Computed values

1. cubic HfVMnOs in F-43m, #216: SevenNet-0 (machine-learned potential) isotropic shear modulus μ (Hill approximation) 22.26 GPa, Young's modulus E in the Hill approximation 63.99 GPa, elastic constant C11 207.4 GPa, elastic constant C12 151.7 GPa, elastic constant C44 19.14 GPa, Poisson's ratio (Hill) 0.437
2. rhombohedral AuInTeSe in R3m, #160: PET-OMAD-S (machine-learned potential) isotropic shear modulus μ (Hill approximation) 22.03 GPa, Young's modulus E in the Hill approximation 59.65 GPa, elastic constant C11 98.46 GPa, elastic constant C12 53.58 GPa, elastic constant C13 54.43 GPa, elastic constant C33 90.32 GPa
3. rhombohedral Zn5In in R32, #155: PET-OMAD-S (machine-learned potential) isotropic shear modulus μ (Hill approximation) 22.49 GPa, Young's modulus E in the Hill approximation 60.59 GPa, elastic constant C11 117.6 GPa, elastic constant C12 73.04 GPa, elastic constant C13 47.17 GPa, elastic constant C33 67.02 GPa
4. Mg3Cd4HgSe8 in Pm: SevenNet-0 (machine-learned potential) isotropic shear modulus μ (Hill approximation) 14.26 GPa, Young's modulus E in the Hill approximation 38.62 GPa, Poisson's ratio (Hill) 0.355, isotropic aggregate VP 3.608 km s⁻¹, isotropic aggregate VS 1.713 km s⁻¹, Debye temperature ΘD from the average sound velocity 186.9 K